DFT results

We ran HSE06-D3(BJ)//r2SCAN+rVV10 with a ωB97M-V cluster correction on the reaction O-SiH(NMe2)2* + Me2NNH2 → O-SiH(NMe2)(NHNMe2)* + HNMe2 (co-reactant's ligand exchange; following O-H* + SiH(NMe2)3 → O-SiH(NMe2)2* + HNMe2; the grafted Si is bonded to one O of the surface) on α-cristobalite SiO2(101) slab with 4.9 single Si–OH groups per square nanometer of surface (1.63 nm² supercell) (remark: r2SCAN+rVV10 missed its lab check on barriers; a higher saddle may lie on the way) and found that its reaction barrier with respect to the adsorbed initial state is 1.32 eV, its transition state energy ETS referenced to the non-interacting reactants is 0.21 eV and its ΔE‡_rev (adsorbed products → TS) is 0.99 eV.